crystal, system, functional, remark, reverse activation barrier from the separately adsorbed products [eV]
"SiH2Cl2* → SiH2Cl* + Cl* on CsCl-type RuSi(110), Ru/Si termination, 16.5 Ru per nm² precoverage", lateral cell area: 0.97 nm², rev-vdW-DF2, "this method missed its lab check on clean surfaces' barriers; the surface itself rearranges; the program warned about an electronic state; an adsorbed state may be short-lived; a lower path, on which other bonds change too, may exist; the path may rise further; only an estimate, as no saddle converged", 2.69